Compound & Symmetry & Theory & Result \\
\hline
alpha-Bi2O2(SeO3) & - & r²SCAN+rVV10 & electron effective mass me* along the c direction 0.46 m_0; conduction-band effective mass along a 1.0 m_0; effective electron mass in the b direction 2.2 m_0 \\
C7H11N3O2S & P-1 & r²SCAN+rVV10 & effective mass of electrons at an angle of 4° to the crystallographic b axis 3.2 m_0; me* (4° from a*) 5.8 m_0; electron effective mass at 11° from the c axis 23 m_0 \\
RbTl(CO3)2 & C2/c & DFT-r2SCAN & effective electron mass in the b direction 0.46 m_0; me* at 4° from a 0.51 m_0; electron effective mass at 4° from c* 3.2 m_0 \\
Cs2CrIF6 & I4/mmm & r²SCAN+U & electron effective mass in the ab plane 11 m_0; electron effective mass me* along the c direction 0.28 m_0 \\